Computed values

## am-InGaZnO4, Ga atom (bonded to 5 O; to 4 O without the defect; 2.49 Å from the defect) at interstitial H (charge -1; as a hydroxyl; nearest metals Ga at 2.2 Å, Ga at 2.5 Å, Ga at 2.7 Å, Zn at 2.8 Å and In at 3.0 Å)
r²SCAN results
remark: not checked against measurements; a learned potential made the glass; metals trap two of the electrons, and in HSE06 such forms are almost never as stable as charge +1; includes a lasting rearrangement of the glass; without the cell's charged background, about 0.2 eV higher per unit of positive charge; with the core hole its sign may differ
initial-state Ga 1s core-level binding energy shift relative to the Ga average in the defect-free film: -0.40 eV
initial-state Ga 1s core-level binding energy shift relative to the same atom in the defect-free structure: -0.12 eV